Cu (single atom) / free-standing pristine 1L 1T-HfSe₂ by r²SCAN+rVV10 (remark: not checked against measurements; may not be converged) -> barrier to pass through the sheet from where it lands 2.15 eV
Rb2Au3Tl (Pmma), r2SCAN structure, axes a < b < c by HSE06 + Boltzmann transport with a constant relaxation time (remark: the same calculation in r2SCAN missed its lab check on Hall coefficients for a constant mean free path; the mean Hall coefficient's sign depends on the scattering that is assumed; so anisotropic that a polycrystal's value can lie far from the mean) -> ordinary weak-field Hall coefficient at 295 K (negative if electron-like) (field along a) -82.2 ×10⁻¹⁰ m³/C, ordinary weak-field Hall coefficient at 295 K (negative if electron-like) (field along b) 59.4 ×10⁻¹⁰ m³/C, ordinary weak-field Hall coefficient at 295 K (negative if electron-like) (field along c) 39.3 ×10⁻¹⁰ m³/C, ordinary weak-field Hall coefficient at 295 K (negative if electron-like) (averaged over directions) 5.51 ×10⁻¹⁰ m³/C
orthorhombic HfO₂ (space group Pbca, antipolar), coherent with the (001) plane of the polar phase at +1% biaxial strain, in its own most stable orientation by DFT-r2SCAN (remark: not checked against measurements) -> energy relative to the polar Pca21 film -17.4 meV per formula unit
C54 titanium disilicide, diffusion of the Sn_Ti-Va_Ti complex, path: the lowest for long-range travel along one line by RPBE (remark: not checked against measurements) -> migration barrier 3.80 eV
single Mo atom adsorbed on a two-monolayer pseudomorphic Mo film on W(110) by r²SCAN+rVV10 (remark: the added element's arrangement is assumed) -> distance to the nearest Mo atom (at the easiest hop's saddle) 2.33 Å, height above the clean surface's outermost atom (at the easiest hop's saddle) 1.82 Å, Bader charge (at the easiest hop's saddle) -0.08 e, magnitude of its Hirshfeld spin moment (at the easiest hop's saddle) 0.00 μB
cyclo[CCHCHCHCH] adsorbed on Si-terminated MnP-type RhSi(011) (axes b < a < c) by optB88-vdW//rev-vdW-DF2 (remark: the same calculation in rev-vdW-DF2 missed its lab check) -> formation energy (against CH4(g) and H2(g)) 5.54 eV
C dangling bond (three Si back bonds) near the interface of SiO₂ with the polar faces of 4H-SiC, 0.8 Å into the 4H-SiC from interface 2, the C face, (000-1), of 4H-SiC against SiO2, total charge 0, reaction: C-H + H2O → C-OH + H2 by RPBE (remark: one path at one site in one model; the reactants have a lower arrangement; not checked against measurements) -> forward barrier 5.93 eV, reaction energy (final less initial state) 2.25 eV
α-cristobalite SiO2(101) with 4.9 single silanols per nm², reaction O-Mo(NtBu)2(NMe2)* + H2O + H2O → O-Mo(NtBu)2(OH)* + HNMe2 + H2O (co-reactant's ligand exchange; following O-H* + Mo(NtBu)2(NMe2)2 → O-Mo(NtBu)2(NMe2)* + HNMe2; the grafted Mo is bonded to one O of the surface), 1.63 nm² cell by r²SCAN+rVV10 (remark: this method missed its lab check on barriers) -> activation barrier (from the adsorbed state) 0.04 eV, transition-state energy (relative to the separated reactants) -0.77 eV, reverse barrier (from the adsorbed products) 0.72 eV, overall barrier (largest rise from any state to a later one, desorption included) 1.70 eV
reaction Ir(EtCp)* + H* → Ir* + EtCpH* on Ir(111), EtCpH: 1-ethylcyclopentadiene by harmonic transition-state theory on RPBE//rev-vdW-DF2 (remark: the path may rise further; only an estimate, as no saddle converged) -> log10 of the forward rate constant in s⁻¹ (200 °C, per site at unit coverages) -15.7, log10 of the forward rate constant in s⁻¹ (300 °C, per site at unit coverages) -11.2, log10 of the forward rate constant in s⁻¹ (400 °C, per site at unit coverages) -8.1, log10 of the backward rate constant in s⁻¹ (300 °C, per site at unit coverages) 6.9
amorphous In-Zn-O with In:Zn = 5:1, O atom (bonded to 1 In and 2 Zn at 1.93 to 2.07 Å), melt-quench model no. 2, without defects by DFT-r2SCAN (remark: such values missed their lab check; a learned potential made the glass) -> quadrupole coupling C_Q of ¹⁷O 3.48 MHz, field-gradient asymmetry η 0.80
2H-molybdenum disulfide, substitutional germanium impurity at the sulfur site by DFT-HSE06 -> highest stable charge 0.00 e, lowest stable charge -2 e
conversion of the ring species cyclo[C(CH₂CH₂)CH(O)CHCHCHCH]* to cyclo[C(CH₂CH)CH(O)CHCHCHCH]* with release of H* onto Ru(10-11) by harmonic transition-state theory on r²SCAN+rVV10//rev-vdW-DF2 (remark: the same calculation in rev-vdW-DF2 missed its lab check on barriers) -> log10 of the forward rate constant in s⁻¹ (200 °C) 11.0, log10 of the forward rate constant in s⁻¹ (300 °C) 11.4, log10 of the forward rate constant in s⁻¹ (400 °C) 11.7, log10 of the backward rate constant in s⁻¹ (300 °C, per site at unit coverages) 6.9
amorphous InGaZnO₄, In atom (bonded to 6 O at 2.09 to 2.27 Å), melt-quench model no. 4, without defects by LAK on r²SCAN geometries (remark: such values missed their lab check, which had only other elements; a learned potential made the glass) -> quadrupole coupling C_Q of ¹¹⁵In -122 MHz
zinc blende Si₀.₅Ge₀.₅, germanium–silicon divacancy, an ordered alloy, charge +1, spin 1/2, about Cs symmetry, nucleus: Si with 3 Ge at 2.42 to 2.54 Å, 3.65 Å from the atom with the most spin, mean of 2 alike by PBEsol on HSE06 geometries (remark: the isotropic part lacks core polarization) -> isotropic ²⁹Si hyperfine coupling a -24.3 MHz, axial ²⁹Si hyperfine coupling b (A∥ = a + 2b) -1.12 MHz
amorphous In-Zn-O with In:Zn = 1:1, O atom (bonded to 3 In and 1 Zn; 2.89 Å from the defect) at an O vacancy holding two H (charge 0; as two H on metals; the missing O was bonded to 4 In; nearest metals In at 2.1 Å, In at 2.1 Å, In at 2.3 Å, In at 2.5 Å and In at 3.5 Å) by HSE06 on r²SCAN geometries (remark: such values missed their lab check; a learned potential made the glass; includes a lasting rearrangement of the glass) -> quadrupole coupling C_Q of ¹⁷O 1.40 MHz
dissociative ionization of gaseous RhHCl₂ into RhCl₂ + H⁺ + 2 e⁻ by electron impact by ωB97M-V//ωB97X-D3(BJ) (remark: not checked against measurements; a ground state's spin is unsure) -> thermochemical threshold energy at 0 K 15.69 eV
amorphous Ta₂O₅ surface with an OH density of 4.7 nm⁻², reaction [C4H9S]* + MoCl5 → Cl* + [C4H9S]MoCl4 at a full inhibitor layer of butanethiol (bound by BuSH + OH* → C4H9S* + H2O; 3.1 per nm²), in-plane cell area 1.27 nm², pressure of the gas 10 Pa by transition-state theory on rev-vdW-DF2//r²SCAN+rVV10 (remark: not checked against measurements; a higher saddle may lie on the way; from a constrained structure, not a true saddle; one patch of a glass that a learned potential made; the products lie above the transition state; the slab has a lower form; with estimated vibrations) -> Arrhenius activation energy of the reaction from the adsorbed state (400 °C) 0.25 eV, log10 of the rate constant of the reaction from the adsorbed state in s⁻¹ (400 °C) 11.3
C11b tungsten disilicide by r²SCAN with spin–orbit coupling (remark: not checked against measurements) -> ballistic conductance per area (across the (001) plane) 0.133 ×10¹⁵ S/m², ballistic conductance per area (across the (100) plane) 0.125 ×10¹⁵ S/m², ballistic conductance per area (across the (110) plane) 0.127 ×10¹⁵ S/m², ballistic conductance per area (across the (101) plane) 0.141 ×10¹⁵ S/m², ballistic conductance per area (across the (111) plane) 0.135 ×10¹⁵ S/m², ballistic conductance per area (mean over all planes) 0.142 ×10¹⁵ S/m²
the gas-phase reaction SeCl(NH2) → SeCl + NH2 by PBE0-D3(BJ) (remark: not checked against measurements) -> bond dissociation enthalpy at 298 K 258.3 kJ/mol, reaction entropy at 298 K and 1 bar 145 J/(mol K)
amorphous Si2N2O, reaction Si-O + HBr → Si-Br + H-O of one molecule with one Si-O bond, at one 1.63 Å bond picked for a low transition state and for a low product, with the attacked Si bonded to 3 O and 1 N, and the leaving O to 2 Si at an angle of 120° to the bond by PBE0-D3(BJ) on r²SCAN+rVV10 geometries (remark: the same calculation in r2SCAN+rVV10 missed its lab check on reaction energies; a learned potential made the glass; the attacked bond doesn't fully break) -> reaction energy (from the free gas and the empty glass, negative if favourable) -0.35 eV
eighth transition state in the aqueous cleavage of the Si-N bond of Si(NH2)F2-NHSiH3 (a cluster model of silicon nitride) by water (helped by H3PO4), 3 further explicit waters, etchant at 1 mol/L, associative path; at this point: Si-N breaks by ωB97M-V/SMD//B3LYP-D4 -> intrinsic atomic orbital charge on the central Si 1.95 e, intrinsic atomic orbital charge on the leaving N -1.03 e
bare (110) face of NiAl, Si atom (in Cl5Si2; bonded to 2 Cl and Si, and to Ni of the surface) of reacted Si2Cl6 (split into Cl5Si2 (on Ni) and Cl (on Al and Ni)), 1.08 nm⁻² coverage by r²SCAN on r²SCAN+rVV10 geometries (remark: other products may be lower) -> Bader charge of Si (ground state) 1.42 e, Bader charge of Si (with the core hole, counting its charge) 0.37 e, adsorbate's gain of Bader electrons with the core hole (which overstates the charge transfer) 1.08
gas-phase ion-pair formation e⁻ + SnMe2F2 → SnMe2F⁺ + F⁻ + e⁻ by ωB97M-V//ωB97X-D3(BJ) (remark: not checked against measurements) -> thermochemical threshold energy at 0 K 8.93 eV
bare Co(0001), Ge atom (in GeH; bonded to H, and to 3 Co of the surface) of reacted GeH4 (split into GeH (on Co) and 3 × H (on Co)), coverage 1.19 per nm² by RPBE ΔSCF on r²SCAN+rVV10 geometries (remark: not checked against measurements; a 3p hole stands in for the 3d one; other products may be lower) -> core-level Ge 3d5/2 binding-energy shift (relative to Ge bonded to 4 H in gaseous GeH4, after adding the adsorbate-free surface's work function) -3.04 eV
gaseous tetramethylgermane (GeMe4), C atom (bonded to 3 H and Ge; one of 4 alike), isolated molecular species by r²SCAN+rVV10 -> bond length C-H 1.09 Å, bond length C-Ge 1.95 Å
bare NiSi (010) substrate (Pnma axes, b < a, c), C atom (in C4F6, which has no bond to the surface; bonded to F and 2 C; one of 2 alike) of reacted octafluorocyclobutane (split into C4F6 (with no bond to the surface) and 2 × F (on Si)), 0.89 nm⁻² coverage by PBEsol ΔSCF on r²SCAN+rVV10 geometries (remark: not checked against measurements; the thin slab distorts; the surface is metastable, as it has a lower form; other products may be lower; a charge-transfer final state, so the main line may lie higher) -> core-level C 1s binding-energy shift (relative to C bonded to 2 F and 2 C in gaseous C4F8, after adding the adsorbate-free surface's work function) -4.81 eV
aqueous cleavage of the Si-N bond of Si(OH)2-NH in the ring Si(OH)2NH(SiH2NH) (a cluster model of silicon nitride) by water, associative route in pure H₂O, 3 explicit waters in addition to the reactants by PBE0-D3(BJ)/SMD//B3LYP-D4 (remark: this method missed its lab check; in ωB97M-V/SMD it lies below a neighboring minimum, so is no barrier from that side) -> Gibbs energy of the second transition state relative to the separated reactants (Si-N breaks and 3 H transfers, 25 °C) 28.9 kJ/mol
Cl-covered Si(001)-2×1 with rebonded SB steps, reaction H(g) + Cl* → HCl(g) (abstraction by a radical) at a surface Si atom that is rebonded to a step, 4.73 nm² cell by transition-state theory on HSE06-D3(BJ)//r²SCAN+rVV10 with a ωB97M-V cluster correction (remark: r2SCAN+rVV10 missed its lab check on barriers) -> log10 of the rate of crossing the barrier in s⁻¹ (from the gas at 1 Torr, per free site, 400 °C) 1.9, log10 of the rate of crossing the barrier in s⁻¹ (from the gas at 1 Torr, per free site, 600 °C) 2.8, log10 of the rate of crossing the barrier in s⁻¹ (from the gas at 1 Torr, per free site, 800 °C) 3.5, log10 of the rate of crossing the barrier in s⁻¹ (from the gas at 1 Torr, per free site, 1000 °C) 3.9
one N atom replacing one O atom in amorphous Ga-Zn oxide (Ga:Zn atomic ratio 5:1), on a threefold O site with Ga (1.80, 1.83 Å) and Zn (2.03 Å) neighbors in the defect-free host, Fermi energy at the conduction band edge, with respect to ½N₂ and ½O₂ by HISS (remark: a learned potential made the glass; not checked against measurements, and a related check on crystals missed; a single hole may be bound too weakly; one site in one model) -> formation energy (charge 0) 4.99 eV
Al₂O₃ film on the Al₀.₂₅Ga₀.₇₅N(0001) substrate, O atom (bonded to 3 Al at 1.86 to 1.91 Å; 2.4 Å from the defect's centre; 1.3 Å into the amorphous Al2O3 from the interface at the N face (000-1) of Al0.25Ga0.75N) at an O vacancy (charge +2; 3.2 Å into the amorphous Al2O3 from the interface at the N face (000-1) of Al0.25Ga0.75N) in a stack by DFT-HSE06 (remark: one small model of the interface; the glass has partly ordered; includes a wider rearrangement of the stack; atoms move off their sites) -> intrinsic-atomic-orbital (IAO) charge of O (ground state) -0.87 e
hexagonal SnPb₃Zr₅ (P6₃/mcm), geometry optimized at the r²SCAN level by DFT-r2SCAN -> mean Fermi velocity 3.96 ×10⁵ m/s
amorphous In-Ga-O with In:Ga = 3:1, Ga atom (bonded to 5 O at 1.81 to 2.12 Å), melt-quench model no. 1, without defects by LAK on r²SCAN geometries (remark: such values missed their lab check; a learned potential made the glass; the sign means little, as η is near 1) -> quadrupole coupling C_Q of ⁷¹Ga -19.6 MHz